Computed values

Calculations on Ag₂HgCl₂Br₂ (C2) with SCAN yield a hole mass (harmonic mean over directions) of 1.509 m_e.

With GAM, we obtain for RbBaP (P6₃/mmc) a formation energy of -0.27 eV/atom.

With PBEsol, we obtain for Mg₃Ir₂RhIn₃ (P6̄2m) an elastic constant C33 of 168.4 GPa, an elastic constant C44 of 37.50 GPa, a Poisson's ratio (Hill average) of 0.331, a longitudinal speed of sound in a polycrystal of 4.325 km/s, a transverse speed of sound in a polycrystal of 2.175 km/s and an elastic Debye temperature of 281.2 K.

With r²SCAN, we obtain for ordered Sn₀.₆Si₀.₃Ge₀.₁ (R3m) (+0.5% uniaxial strain along [11-20]) (remark: without LO-TO splitting) a highest zone-center phonon frequency of 361 cm-1.

With PBEsol, we obtain for Cd2Si2PSb3 (C2) a lowest optical phonon at the zone centre (negative if imaginary) of 38.12 cm⁻¹.

Calculations on ordered HgSe₀.₇₅S₀.₂₅ (Amm2) with PET-OMat-S (machine-learned potential) yield a highest zone-centre vibration of the computed cell of 216.5 cm⁻¹ and an energy of mixing from HgS and HgSe in the P42/mnm structure of 4.184 meV/atom.

Calculations on Ge3Si7 (Imm2) (-0.5% uniaxial strain along [010]) with r2SCAN+rVV10 yield a volume of 20.7 Å³/atom.

Calculations on CuAl₅O₈ (F4̄3m) with PBEsol yield a mean electron effective mass of 0.37 m_e.